Calculated properties

formula & space group & functional & mean spacing of neighbouring layers [Å] \\
\hline
PbCdSn$_{2}$S$_{4}$ & Pm & r2SCAN+rVV10 & 11.29 \\
Ga6Se5S & Cm & r2SCAN+D3(BJ) & 8.006 \\
HfTa2Se6 & C2/m & r2SCAN+D3(BJ) & 6.238 \\
KSnFI$_{2}$ & P2$_{1}$/m & HSE06+D3 & 8.721 \\